Computed values

- LiCu<sub>2</sub>TaSe<sub>4</sub> (P-42m): PBEsol bulk elastic modulus 23 GPa
- La<sub>2</sub>Rh<sub>3</sub>AuGa<sub>4</sub> (P-4m2), neutral V<sub>Ga</sub> (site 1 of 3), 30-atom cell: PBEsol DOS near E<sub>F</sub> (about ±0.4 eV) 0.606 states/eV per atom
- CuAuSn (F-43m): PBEsol bulk elastic modulus 107 GPa
- Sc<sub>4</sub>Rh<sub>3</sub>Cu (P4/mmm), neutral N<sub>i</sub>, 32-atom cell, from the pure elements: PBEsol (remark: doubtful) formation energy -2.14 eV
- Sn<sub>3</sub>Ge<sub>5</sub>Si<sub>4</sub> (Cm), Al<sub>Ge</sub> (site 5 of 5), 1 in 15: r2SCAN (remark: doubtful) substitution energy 0.09 eV
- Ba<sub>2</sub>PdCu<sub>3</sub>Sb<sub>4</sub> (C222), Sn<sub>Sb</sub> (site 2 of 3), 1 in 12: HSE06 DOS near E<sub>F</sub> (about ±0.4 eV) 0.321 states/eV per atom
- V<sub>4</sub>Rh(010) surface (C2/m), 8.3 Å film: r2SCAN-L DOS near E<sub>F</sub> (about ±0.2 eV) 1.195 states/eV per atom
- Ni<sub>2</sub>AuSe<sub>3</sub> (P-3m1), Ag<sub>Au</sub>, 1 in 6: r2SCAN+SOC DOS near E<sub>F</sub> (about ±0.4 eV) 0.336 states/eV per atom
- AgHg2InSeS3 (Cm): PET-MAD-S 1.6 (machine-learned potential) bulk elastic modulus 47 GPa
- Ag6Al (R-3), (11-20) surface, 11.3 Å film: MS0 DOS near E<sub>F</sub> (about ±0.2 eV) 0.311 states/eV per atom
- MgCoAs (Pnma): MACE-MPA-0 (machine-learned potential) enthalpy of formation -0.40 eV per atom
- TaAu5, (10-10) film, about 13 Å thick ({11-20} on the underlying hexagonal axes): r2SCAN vacuum work function 5.20 eV